DFT results

When the Pt_Si–O_i center in diamond cubic silicon (charge -1, spin 1/2, about Cs symmetry, nucleus: Si with 4 Si at 2.36 to 2.37 Å, 5.92 Å from the atom with the most spin, mean of 2 alike) is calculated with DD-PBE0 on HSE06 geometries (remark: sensitive to the k-mesh), the atomic spin population (Voronoi partitioning) is 0.034 electrons.
When a Fe_i center in 4H-silicon carbide (4H polytype, charge -1, spin 1/2, about C1 symmetry, nucleus: C with 4 Si at 1.80 to 2.03 Å and 1 Fe at 1.98 Å, 1.98 Å from the atom with the most spin) is calculated with r²SCAN on HSE06 geometries, the atomic spin population (Voronoi partitioning) is 0.059 electrons.
When the Al_Sn–V_O center in cassiterite (tin dioxide) (charge +2, spin 1/2, about Cs symmetry, nucleus: Sn with 6 O at 2.04 to 2.10 Å, 4.91 Å from the atom with the most spin, mean of 2 alike) is calculated with r²SCAN on HSE06 geometries, the atomic spin population (Voronoi partitioning) is 0.000 electrons.
When the Ga_Zn–V_Zn center in monoclinic IGZO (InGaZnO4) in P2/m (Ga and Zn ordered in rows, charge 0, spin 1/2, about Cs symmetry, nucleus: O with 1 Zn at 2.02 Å and 3 In at 2.15 to 2.19 Å, 2.71 Å from the atom with the most spin) is calculated with r²SCAN on HSE06 geometries (remark: this charge is never the stable one), the atomic spin population (Voronoi partitioning) is 0.065 electrons.
When the Ge_Si–V_O center in quartz (silica) in P3221 (charge +1, spin 1/2, about C1 symmetry, nucleus: Si with 4 O at 1.58 to 1.81 Å, part of the defect, 4.37 Å from the atom with the most spin) is calculated with DD-PBE0 on HSE06 geometries (remark: this charge is never the stable one), the atomic spin population (Voronoi partitioning) is 0.001 electrons.
When the V_Ge–V_Ge center in diamond-cubic germanium in Fd-3m (at the measured lattice, charge -2, spin 1, about C2h symmetry, nucleus: Ge with 4 Ge at 2.45 to 2.49 Å, 2.49 Å from the atom with the most spin, mean of 4 alike) is calculated with PBEsol on HSE06 geometries (remark: the ground state is unsure; probably depends on the cell's size), the atomic spin population (Voronoi partitioning) is 0.021 electrons.
We ran hybrid DFT (HSE06) on the Fe_Ga–V_N center in wurtzite gallium nitride in P63mc (charge +3, spin 5/2, about C3v symmetry, nucleus: Ga with 4 N at 1.91 to 2.00 Å and 1 Fe at 2.71 Å, 2.71 Å from the atom with the most spin, mean of 3 alike) and found that its atomic spin population (Voronoi partitioning) is 0.002 electrons, its p-orbital spin population in the atom's PAW sphere is -0.002 electrons and its d-projected spin magnetization within the atom's PAW sphere is 0.006 electrons.
We ran DD-PBE0 on HSE06 geometries on a C_N center in orthorhombic disilicon dinitride oxide (Si2N2O) in Cmc21 (charge 0, spin 1/2, about C1 symmetry, nucleus: Si with 1 O at 1.63 Å, 2 N at 1.72 to 1.73 Å and 1 C at 1.80 Å, 1.8 Å from the atom with the most spin, mean of 2 alike) and found that its atomic spin population (Voronoi partitioning) is 0.016 electrons.
When a F_O center in monoclinic HZO (HfZrO4) in Pc (polar orthorhombic phase, Hf and Zr in alternate (001) planes, charge 0, spin 1/2, on the O site with 1 Hf and 2 Zr at a mean 2.11 Å, about C1 symmetry, nucleus: Hf with 7 O at 2.06 to 2.23 Å, 3.38 Å from the atom with the most spin) is calculated with r²SCAN on HSE06 geometries, the atomic spin population (Voronoi partitioning) is 0.021 electrons.
We ran PBEsol on HSE06 geometries on Cr on Si's site in β-Si3N4 in P63/m (charge +1, spin 1/2, about Cs symmetry, nucleus: Si with 4 N at 1.72 to 1.76 Å, 3.04 Å from the atom with the most spin, mean of 3 alike) and found that its atomic spin population (Voronoi partitioning) is 0.008 electrons.
We ran r²SCAN on HSE06 geometries on a Ti_Zr center in monoclinic zirconium dioxide in P21/c (charge +1, spin 1/2, about C1 symmetry, nucleus: Zr with 7 O at 2.04 to 2.26 Å, 2.26 Å from the atom with the most spin) (remark: a lower, rearranged state exists) and found that its atomic spin population (Voronoi partitioning) is -0.013 electrons.
We ran r²SCAN on HSE06 geometries on the V_Si–H_i center in zinc blende SiGe (an ordered alloy, charge -1, spin 1, about C3v symmetry, nucleus: Ge with 3 Si at 2.40 to 2.43 Å and 1 H at 2.74 Å, with the most spin, mean of 3 alike) and found that its atomic spin population (Voronoi partitioning) is 0.280 electrons.
We ran hybrid DFT (HSE06) on interstitial Fe in α-Al2O3 in R-3c (charge -1, spin 1/2, about C1 symmetry, nucleus: Fe with 3 O at 1.86 to 2.08 Å and 3 Al at 2.14 to 2.26 Å, part of the defect and with the most spin) (remark: this charge is never the stable one) and found that its atomic spin population (Voronoi partitioning) is 1.213 electrons, its local s-channel spin population (PAW-sphere projection) is -0.003 electrons, its p-orbital spin population in the atom's PAW sphere is -0.001 electrons and its d-projected spin magnetization within the atom's PAW sphere is 1.204 electrons.
When a Mo_i center in monoclinic hafnia (charge +2, spin 1, about Ci symmetry, nucleus: Hf with 7 O at 2.05 to 2.30 Å and 1 Mo at 2.56 Å, 2.56 Å from the atom with the most spin, mean of 2 alike) is calculated with DD-PBE0 on HSE06 geometries (remark: the ground state is unsure), the atomic spin population (Voronoi partitioning) is -0.014 electrons.
When a Cu_Ti center in rutile (titanium dioxide) (charge -1, spin 1, about D2h symmetry, nucleus: Cu with 6 O at 1.99 Å, part of the defect and with the most spin) is calculated with DD-PBE0 on HSE06 geometries, the atomic spin population (Voronoi partitioning) is 1.017 electrons.
When a Ti_C center in cubic carbon (C) in Fd-3m (charge -1, spin 1/2, about D2d symmetry, nucleus: Ti with 12 C at 1.85 to 2.58 Å, part of the defect and with the most spin) is calculated with hybrid DFT (HSE06), the atomic spin population (Voronoi partitioning) is 0.737 electrons, the local s-channel spin population (PAW-sphere projection) is 0.009 electrons, the p-orbital spin population in the atom's PAW sphere is 0.003 electrons and the d-projected spin magnetization within the atom's PAW sphere is 0.742 electrons.
We ran hybrid DFT (HSE06) on a V_O center in hexagonal lanthana (charge -1, spin 1/2, on the O site with 6 La at a mean 2.73 Å, about C3v symmetry, nucleus: La with 7 O at 2.31 to 2.75 Å, 3.98 Å from the atom with the most spin, mean of 3 alike) (remark: this charge is never the stable one; the defect's images may have set the spin's place) and found that its atomic spin population (Voronoi partitioning) is 0.005 electrons, its d-projected spin magnetization within the atom's PAW sphere is 0.003 electrons and its f component of the site's PAW-sphere spin magnetisation is 0.002 electrons.